{"compound": "Pt (001)–Ga2O3 (0001) (corundum type) interface", "method": "r²SCAN+rVV10", "remark": "this method failed a lab check: a work of adhesion's change between two substrates", "work of separation [J/m²]": 1.53, "work of adhesion (at most twice the metal's surface energy) [J/m²]": 1.53, "contact angle [degrees]": 113}
{"compound": "Ia-3 La2O3(110) on P4/nmm LaOF(100)", "method": "r²SCAN+rVV10", "work of separation [J/m²]": 1.97, "shortest distance across [Å]": 2.38, "interface dipole [eV]": -0.39}
{"compound": "Fm-3m Pt(100) on Pm-3m PdCu3(100)", "method": "r²SCAN+rVV10", "work of separation [J/m²]": 4.26, "shortest distance across [Å]": 2.47, "contact potential [eV]": 1.20}
{"compound": "film of HfC (100) on Cu3Al (001)", "method": "r²SCAN+rVV10", "work of separation [J/m²]": 2.43, "shortest distance across [Å]": 1.98, "contact potential [eV]": -0.35}
{"compound": "P-4m2 Si3Ge(112) [diamond structure (110)] on F-43m InAs(110)", "method": "r²SCAN+rVV10", "work of separation [J/m²]": 1.48, "shortest distance across [Å]": 2.35}
{"compound": "film of Hf5Si3 (0001) on CaF2 (111)", "method": "r²SCAN+rVV10", "remark": "this method failed a lab check: work of separation", "work of separation [J/m²]": 0.91}
{"compound": "film of KHgF3 (100) on ThS2 (100)", "method": "r²SCAN+rVV10", "work of separation [J/m²]": 2.25, "shortest distance across [Å]": 2.12, "interface dipole [eV]": -0.95}
{"compound": "Ag (111)–Zr-terminated 211 MAX-type Zr2SnC (0001) interface", "method": "r²SCAN+rVV10", "work of separation [J/m²]": 2.94, "work of adhesion (at most twice the metal's surface energy) [J/m²]": 2.48, "contact angle [degrees]": 0, "spacing [Å]": 2.53}
{"compound": "R3m InSe(0001) on P63/mmc BaAgP(0001)", "method": "r²SCAN+rVV10", "work of separation [J/m²]": 0.48, "shortest distance across [Å]": 3.21, "interface dipole [eV]": 2.41}
{"compound": "I41/amd Mg2NF(001) on Fm-3m SnTe(100)", "method": "r²SCAN+rVV10", "work of separation [J/m²]": 0.56, "shortest distance across [Å]": 2.19, "interface dipole [eV]": -1.20}
{"compound": "film of CuNbO3 (110) on hexagonal CdS (10-10)", "method": "r²SCAN+rVV10", "work of separation [J/m²]": 0.65, "shortest distance across [Å]": 2.29, "interface dipole [eV]": -0.18}
{"compound": "Pm-3m Ti3InN(110) on P63/mmc MoS2(0001)", "method": "r²SCAN+rVV10", "remark": "this method failed a lab check: work of separation", "work of separation [J/m²]": 2.20}
{"compound": "film of NdS2 (011) on VS4 (11-1)", "method": "r²SCAN+rVV10", "work of separation [J/m²]": 0.50, "shortest distance across [Å]": 2.93, "interface dipole [eV]": 0.14}
{"compound": "film of GaP (110) on cubic SrZrO3 (100)", "method": "r²SCAN+rVV10", "work of separation [J/m²]": 0.83, "shortest distance across [Å]": 1.89, "interface dipole [eV]": 1.36}
{"compound": "film of BaSe3 (100) on Fe2O3 (0001)", "method": "r²SCAN+rVV10", "work of separation [J/m²]": 0.98, "shortest distance across [Å]": 2.39, "interface dipole [eV]": 1.94}
{"compound": "Fm-3m MgO(100) on P63mc AlN(10-10)", "method": "r²SCAN+rVV10", "work of separation [J/m²]": 1.39, "shortest distance across [Å]": 1.83, "interface dipole [eV]": -1.55}